cubic Hf2RuCu in Fm-3m, -1.6% [110] uniaxial strain | r²SCAN | calculated band gap: 0.00 eV
cubic Sr4As in Pm-3m | r²SCAN | calculated band gap: 0.00 eV
cubic Zr7In in Fm-3m | HSE06 | calculated band gap: 0.00 eV
tetragonal BeCdO2 in I-42d, +2% [100] uniaxial strain | DD-PBE0 | calculated band gap: 3.22 eV